[r2SCAN+rVV10] α-In2Se3-type monolayer of Al2Se3 at the transition state of uniform reversal with its dipole opposite to the polar form's, polar reference with the sixfold metal above the fourfold one, applied field given as D/ε0, vertical, positive upward, ions clamped (remark: not checked against measurements): E_rel w.r.t. the polar form at an E-field of 2 V/nm = 118.95 meV per 5-atom cell